Simulation summary

Within r²SCAN, NaRh4Ga2Bi2 [P4/mmm] is found to have a bulk modulus of 70 GPa.
Sr3CaO4 [Pm-3m] was studied in r²SCAN, where its bulk modulus equals 98 GPa.
Within r²SCAN, Zr8Rh4Cu4InSn7 [P2] is found to have a bulk modulus of 124 GPa.
NiO(OH)2 [P2_12_12_1] was studied in r2SCAN+U, where its bulk modulus equals 54 GPa.
Within r2SCAN+U, PtTi2O6 [P4_2/mnm] is found to have a bulk modulus of 244 GPa.
Within r2SCAN+rVV10, Li4CaLaSbTe2Se [P3m1] is found to have a bulk modulus of 37 GPa.
Sc2VO5 [Cmc2_1] was studied in r2SCAN+rVV10, where its bulk modulus equals 175 GPa.
Na2GaAlO4 [Pc] was studied in r2SCAN+rVV10, where its bulk modulus equals 87 GPa.
inverse spinel NiGa2O4 [P4_122] was studied in r2SCAN+U, where its bulk modulus equals 213 GPa.
Within r2SCAN+rVV10, KBa7Bi2SbTe3 [P1] is found to have a bulk modulus of 28 GPa.
K3Al12O4N10 [P-42m] was studied in r2SCAN+rVV10, where its bulk modulus equals 25 GPa.
Within r²SCAN, Sc2WC2Br [P-6m2] is found to have a bulk modulus of 140 GPa.